Compound; Space group; System; Method; Remark; Formation energy E_f [eV]
GePd₃; I4/mcm; neutral vacancy on the Pd sublattice (V_Pd) (12-fold site), 32-atom cell, Ge-rich; HSE06 hybrid DFT; doubtful: it includes the strain energy of another functional's geometry; 0.87
Mo₁₃Ta₂; P-1; neutral Ta on the Mo site (Ta_Mo) (site 1 of 7), 30-atom cell, Mo-rich; PET-OMat-S (machine-learned potential); -; 0.02
MgPd3P; P-1; neutral P-on-Pd antisite (site 1 of 3), 30-atom cell, from the pure elements; r2SCAN+rVV10; doubtful: it includes the strain energy of another functional's geometry; 1.42
Ga7P3As3Sb; Cm; neutral As interstitial, 42-atom cell, from the pure elements; DFT-LDA; doubtful: it includes the strain energy of another functional's geometry; 2.58
WTiSiGe3; C2; neutral Si-on-Ge antisite (next to 7 Ge, 2 Si, 2 Ti and 3 W), 36-atom cell, from the pure elements; PET-OMat-S (machine-learned potential); -; -0.37
Al₃Ir₂La; P6/mmm; neutral Al self-interstitial (Alᵢ), 36-atom cell, from the pure elements; vdW-DF; doubtful: it includes the strain energy of another functional's geometry; 3.47
MgRhPdGa; F-43m; neutral Mg vacancy, 32-atom cell, from the pure elements; DFT (PBEsol); -; 1.70
In6Ga2Se7S; P3m1; neutral In interstitial, 48-atom cell, from the pure elements; r2SCAN+rVV10; -; 1.50
Cu₈PdSc₃; P3m1; neutral Pd on the Cu site (Pd_Cu) (site 3 of 4), 36-atom cell, from the pure elements; optPBE-vdW; doubtful: it includes the strain energy of another functional's geometry; -0.66
Al₂LaPd₄Y; P-6m2; neutral Pd self-interstitial (Pdᵢ), 32-atom cell, from the pure elements; PET-OMat-S (machine-learned potential); -; -0.59
AsCuGeTe; R3m; neutral vacancy on the Ge sublattice (V_Ge), 28-atom cell, from the pure elements; r2SCAN+SOC; doubtful: it includes the strain energy of another functional's geometry; 0.89
LiNbO3-type LiO₃Re; -; neutral vacancy on the Re sublattice (V_Re), 40-atom cell, from the pure elements; r2SCAN+SOC; doubtful: it includes the strain energy of another functional's geometry; 0.91